Simulation summary

With binary-encounter-Bethe (BEB) theory on Hartree-Fock orbitals with an ωB97M-V threshold, we obtain for gaseous TeBr2 (name: tellurium dibromide) (remark: not checked against measurements) a total electron-impact ionization cross section at 70 eV of 12.7 Å², a total electron-impact ionization cross section at 100 eV of 11.7 Å², a total electron-impact ionization cross section at 200 eV of 8.59 Å², a total electron-impact ionization cross section at 500 eV of 4.74 Å² and a total electron-impact ionization cross section at 1000 eV of 2.80 Å². Calculations on Mo-site Pt at the energy barrier top for 1/2[11-1] shear on (112) in cubic Mo (molybdenum) in No. 229 with DFT (r2SCAN) yield a platinum Bader net charge at the nearest site to the fault plane of -1.30 e, a distance between platinum and its closest atom, for Pt on the site nearest the fault plane of 2.676 angstrom, a QTAIM charge of Pt at a site remote from the fault of -1.36 e, a Pt nearest-neighbour distance far from the fault plane of 2.78 angstrom and a relaxation volume far from the fault of -0.3 Å³. With LAK on r2SCAN geometries, we obtain for an H atom (neighbours Ga at 1.59 Å (which has 3 O), Ga at 1.90 Å (5 O); nearest O at 2.58 and 2.66 Å) at an O vacancy holding one H (charge 0; as H on metal; the missing O was bonded to 3 Ga; nearest metals Ga at 1.8 Å, Ga at 2.0 Å, Ga at 2.1 Å, Ga at 3.2 Å and Ga at 3.4 Å) in amorphous GaZnO_x (Ga/Zn = 5/1) (remark: a learned potential made the glass; it may ionize in a larger cell; this form is never the stable one in HSE06) an atomic s spin population ρs in the PAW sphere of 0.009 electrons. With PBEsol + SOC + Landauer transport, we obtain for the fcc Au(111) / fcc Rh(111) junction (listed from the bottom up, matched at 13:16 surface cells, strained by up to 1.1%, each crystal's close-packed rows turned from the last one's by 14°) (remark: the same calculation in r2SCAN missed its lab check; an idealized interface) an area-normalized resistance of 0.536 fΩ m², a mean probability of electron backscattering into the lower Au for incidence from that side of 12.7 %, a mean electron reflectivity seen from the upper Rh of 66.2 % and an area-normalized Landauer conductance of 0.7368 ×10¹⁵ S/m². Calculations on gaseous GeCl3(OSiH3)⁻ (doublet, anion of: trichloro(siloxy)germane) with ωB97X-D3(BJ) yield a shortest Ge–Cl bond length (central atom to ligand) of 2.226 angstrom, a longest Ge–Cl distance from the central atom to a ligand of 2.377 angstrom, a d(Ge–O) of 1.793 angstrom, a narrowest Cl–Ge–Cl angle of 101 deg, a maximum Cl-Ge-Cl angle of 152 deg and a smallest Cl–Ge–O valence angle of 95 deg. With scalar-relativistic r2SCAN, we obtain for the hydrogen–bromine neutral-atom pair in isolation (lowest state found, E_int/Vnn, with Vnn the nuclear repulsion energy) (remark: not checked against measurements) a ratio of the interatomic potential to the unscreened nuclear Coulomb repulsion at 0.05 Å of 0.673, a ratio of the interatomic potential to the unscreened nuclear Coulomb repulsion at 0.07 Å of 0.591, a ratio of the interatomic potential to the unscreened nuclear Coulomb repulsion at 0.1 Å of 0.495, a ratio of the interatomic potential to the unscreened nuclear Coulomb repulsion at 0.125 Å of 0.432, a ratio of the interatomic potential to the unscreened nuclear Coulomb repulsion at 0.15 Å of 0.377 and a ratio of the interatomic potential to the unscreened nuclear Coulomb repulsion at 0.2 Å of 0.288. Calculations on a free-standing (100) slab of nonpolar orthorhombic (Pbcn) Hf0.5Zr0.5O2 with 6 cation layers (Miller indices referred to a 4.9 × 5.7 × 5.2 Å cell, alternating Hf and Zr planes, under +1.5% biaxial strain, clean surfaces) with r2SCAN+rVV10 (remark: not checked against measurements) yield an average bond length of 2-fold coordinated surface O of 1.96 angstrom, an average Bader charge on surface O atoms bonded to 2 cations of -1.22 e, an average bond length of 3-fold coordinated surface O of 2.08 angstrom and an average Bader charge on surface O atoms bonded to 3 cations of -1.32 e. Calculations on an O atom (neighbours Ga at 1.92 Å (which has 4 O), Zn at 2.03 Å (4 O), Zn at 2.07 Å (3 O), In at 2.12 Å (5 O); 2.48 Å from the defect) at an O vacancy (charge 0; the missing O was bonded to 2 In and 1 Zn; nearest metals Zn at 1.7 Å, In at 1.9 Å, In at 2.4 Å, Zn at 2.9 Å and Zn at 3.1 Å) in a-InGaZnO4 (cooling rate 270 K/ps) with DFT (r2SCAN) (remark: not checked against measurements; a learned potential made the glass; with the core hole its sign may differ) yield an initial-state chemical shift of the O 1s binding energy from its mean in the defect-free film of 0.74 eV and an initial-state contribution to the O 1s binding energy shift, referenced to the same atom with no defect present of 0.59 eV. Calculations on an S vacancy near the h-BN/monolayer MoS2 interface (1.5 Å into the monolayer MoS2 from interface 1, total charge 0, reaction: the S vacancy + H2 → 2 H on its cations) with HISS (remark: one path at one site in one model; may include a change elsewhere in the stack; a lower spin state wasn't relaxed; not checked against measurements) yield an energy change from the isolated neutral site and gaseous H2 to the initial state of 0.46 eV, an energy of the transition state with respect to the neutral site plus free H2 of 0.56 eV and an EFS − E(site⁰) − E(H2, gas) of -0.37 eV. Calculations on an isolated 1.1 nm thick (11-20) slab of hexagonal Os (osmium) in No. 194 (conduction along [0001] at 300 K, 8 atomic planes thick) with PBEsol + non-self-consistent spin-orbit coupling on rescaled r2SCAN geometries (remark: not checked against measurements; the relaxation wasn't fully converged; functionals differ widely on its moments) yield a width-normalised Sharvin conductance GSh/W of 9.24 G₀/nm, a Sharvin conductance per unit cross section GSh/A of 0.655 ×10¹⁵ S/m², a ballistic G/A as a fraction of the bulk value of 0.470 and a σ/σ_bulk (same constant τ) of 0.163. With TASK, we obtain for O vacancy with added F near the amorphous SiO2/amorphous InGaZnO4 interface (model 2) (z = 1.7 Å into amorphous SiO2, with z = 0 at interface 1) (remark: one site in one model; a nearby site is lower; a lower state of another sort isn't counted; includes a wider rearrangement of the stack; the same calculation in HSE06 missed its lab check) a trap energy ET − EV for the +1/-1 transition, with respect to the a-InGaZnO4 valence band of 2.06 eV. With DFT (r2SCAN), we obtain for interstitial H in wurtzite GaN in P63mc (charge -1) (remark: such values missed their lab check, which had only other elements) an initial-state Ga 2p core-level binding-energy shift relative to the perfect crystal, averaged over 3 atoms 1.8 Å from the defect center of -0.69 eV, an initial-state Ga 2p core-level binding-energy shift relative to the perfect crystal, averaged over 3 atoms 2.7 Å from the defect center of -0.34 eV and an initial-state Ga 2p core-level binding-energy shift relative to the perfect crystal, averaged over 3 atoms 3.8 Å from the defect center of -0.42 eV. With PBEsol on HSE06 geometries, we obtain for the point defect F_O in zircon-type hafnium(IV) silicate (charge 0, spin 1/2, about Cs symmetry, nucleus: Si with 3 O at 1.61 to 1.62 Å and 1 Si at 2.66 Å, with the most spin) (remark: this charge is never the stable one) a Voronoi spin population of the atom of 0.412 electrons. Calculations on the reaction SiCl2(g) + H* → SiHCl2* (insertion in a surface bond) at a surface Si atom on 4H-polytype SiC(0001) covered by H (0.98 nm² surface cell) with r2SCAN+rVV10 (remark: not checked against measurements) yield a ΔE‡ (from the adsorbed state) of 0.69 eV, an apparent barrier referenced to separated reactants of 0.36 eV, an Ea,rev of 1.70 eV and an energetic span of the reaction path (largest rise from any state to a later one) of 0.69 eV. With DFT (PBEsol), we obtain for monoclinic (P21/c) ZrO2 with Sc on 6.25% of the cation sites and F on 3.12% of the anion sites (stress-free, one quasi-random Zr30Sc2O62F2 cell) (remark: not checked against measurements) an energy relative to the polar orthorhombic Pca2_1 phase of -50.9 meV per formula unit. Calculations on the fluorine–neon neutral-atom pair in isolation (lowest electronic state found, head-on collision, vs. center-of-mass energy) with scalar-relativistic ωB97M-V (remark: not checked against measurements) yield a minimum interatomic separation R_min in a collision at 1000 eV of 0.2948 angstrom and a minimum interatomic separation R_min in a collision at 3000 eV of 0.166 angstrom.